Calculated properties

| Compound | Case | Theory | Remark | Log10 of the rate constant of crossing the barrier in s⁻¹ (from the adsorbed state, 400 °C) |
|---|---|---|---|---|
| α-cristobalite SiO₂(101) surface with a single-silanol density of 4.9 nm⁻² | reaction O-Fe(C5H5)* + N2H4 → O-Fe(NHNH2)* + CpH (co-reactant's ligand exchange; following O-H* + FeCp2 → O-Fe(C5H5)* + CpH; the grafted Fe is bonded to one O and one OH of the surface), 1.63 nm² surface cell | transition-state theory on RPBE//r2SCAN+rVV10 | r2SCAN+rVV10 missed its lab check on barriers; a lower path may exist | 2.7 |